DFT results

DFT-r2SCAN run on In4Ga3N7 (I-4m2), C_N defect (site 1 of 4), x_C = 14.3% finished: unit-cell edge length a = 3.359 Å, lattice constant c = 34.38 Å, average distance from the impurity site to the 4 nearest atoms = 2.128 Å, ΔV/V (per-atom volumes) = 1.336 %
DFT-r2SCAN run on Ti3RhCo2Ir6 (P2/m) (remark: doubtful: two programs disagree under PBEsol) finished: unit-cell edge length a = 5.345 Å, lattice constant c = 8.381 Å
DFT-r2SCAN run on RuB2 (Pmmn), In substituting for Ru, 1 in 8 finished: unit-cell edge length a = 2.873 Å, unit cell dimension b = 4.707 Å, lattice constant c = 4.111 Å, average distance from the impurity site to the 8 nearest atoms = 2.359 Å, ΔV/V (per-atom volumes) = 3.202 %
DFT-r2SCAN run on stannite copper cadmium tin sulfide, Pd_Sn defect, sublattice concentration 1/4 finished: unit-cell edge length a = 5.575 Å, lattice constant c = 10.74 Å, average distance from the impurity site to the 4 nearest atoms = 2.344 Å, ΔV/V (per-atom volumes) = -1.577 %
DFT-HSE06 run on Cd4ZnS4Te (I-4m2) finished: unit-cell edge length a = 4.191 Å, lattice constant c = 29.63 Å, volumetric mass density = 4.919 g/cm³, mean distance to the closest neighbouring atom = 2.534 Å, minimum atomic pair distance r_min = 2.410 Å
DFT-r2SCAN run on Ba3Sr2Al5Sn (P-6m2), Si_Al defect (4-fold site), sublattice concentration 1/20 finished: unit-cell edge length a = 5.994 Å, lattice constant c = 10.98 Å, average distance from the impurity site to the 4 nearest atoms = 2.624 Å, ΔV/V (per-atom volumes) = -0.127 %
DFT-r2SCAN run on ordered Sn0.3125Ge0.25Si0.4375 (Pm) finished: unit-cell edge length a = 7.144 Å, unit cell dimension b = 4.117 Å, lattice constant c = 13.64 Å
DFT-PBEsol run on TiCrIrZn (F-43m) finished: unit-cell edge length a = 6.039 Å, volumetric mass density = 10.78 g/cm³, mean distance to the closest neighbouring atom = 2.615 Å, minimum atomic pair distance r_min = 2.615 Å